Simulation summary

Task: estimate the derived from HSE06, and from the study of self-trapping (r²SCAN, with the carrier's self-interaction removed), with any spin-orbit correction result for chalcopyrite AlAgS₂.
Answer: computed band gap (including any spin-orbit correction) minus the self-trapped hole level depth 2.83 eV

Task: estimate the derived from HSE06, and from the study of self-trapping (r²SCAN, with the carrier's self-interaction removed), with any spin-orbit correction result for Zn2HfO4 (P4122).
Answer: computed band gap (including any spin-orbit correction) minus the self-trapped hole level depth 3.22 eV